ZnHg₄S₅ (R3m) (start: HSE06, carriers: holes) was studied in G0W0@HSE06, where its minimum directional hole effective mass (G₀W₀) equals 0.68 m_0, its G0W0 hole effective mass along the heaviest direction equals 7.46 m_0, its assured DOS mass md* for holes from G₀W₀ equals 1.78 m_0, its hole complexity factor (G0W0) equals 2.5 and its assured Nv*K* for holes from single-shot GW equals 2.5.